a-InGaZnO4 (cooling rate 3 K/ps), O atom (bonded to 1 In, 1 Ga and 1 Zn at 1.80 to 2.02 Å), quenched structure 5, no defects
functional: r²SCAN
remark: such values missed their lab check; a learned potential made the glass
¹⁷O QCC (C_Q): 5.47 MHz
EFG tensor asymmetry: 0.25

amorphous SiO2 slab terminated with OH at an areal density of 4.1 nm⁻², etch step (*O)SiF3 + PF3(g) → *OPF2 + SiF4(g) (PF3 breaking the last Si-O back bond; once the site has reacted with 2 HF), Si site with initial Si-F bond lengths of 1.56, 1.57 and 1.57 Å and Si-O of 1.60 Å, cleavage of the 1.60 Å bond, 1.45 nm² surface cell
functional: HSE06-D3(BJ)//r²SCAN+rVV10 with a CCSD(T) cluster correction
remark: not checked against measurements; one patch of a glass that a learned potential made; one site of one small amorphous model; the surface is metastable, as it has a lower form
binding energy of the reactant to the surface (negative if bound): -0.31 eV
E(separated products) − E(separated reactants): 0.35 eV
reaction energy from separated reactants to adsorbed products: 0.12 eV

pristine Ru(0001), inhibitor layer of butylsilane (bound by SiH3(nBu) → SiC4H10* + H2), 1.57 nm² of surface per supercell
functional: optB88-vdW//r²SCAN+rVV10
remark: r2SCAN+rVV10 missed its lab check on layers' densities and losses; some protons have moved
mean reaction energy of the molecules added between 0 and 0.6 per nm²: -2.39 eV
mean reaction energy of the molecules added between 0.6 and 1.3 per nm²: -2.43 eV
mean reaction energy of the molecules added between 1.3 and 1.9 per nm²: -2.49 eV
mean reaction energy of the molecules added between 1.9 and 2.5 per nm²: -2.48 eV
mean reaction energy of the molecules added between 2.5 and 4.4 per nm²: -2.08 eV
mean reaction energy of the molecules added between 4.4 and 5.1 per nm²: -2.12 eV

monoclinic HfO2 in P21/c, Na on Hf's site, net spin 0 μB at charge -1 and 1 μB at charge -2
functional: DD-r²SCAN
remark: one charge is never the lowest (negative U); the carrier changes its orbital on the way; one vibration describes it poorly; the host also self-traps holes; from an extrapolated curve; such barriers missed their lab check, and real ones can be far lower
classical h⁺ capture barrier (CCD curve crossing, q_initial = -2): 0.63 eV
E_b (Marcus), hole capture, q = -2: 0.25 eV